crystal & symmetry & functional & mixing energy relative to TiMnRhSn and TiMnIrSn in the F-43m structure [meV per atom] \\
\hline
Ti$_{3}$Mn$_{3}$Ir$_{2}$RhSn$_{3}$ & Imm2, No. 44 & HSE06 & -0.377 \\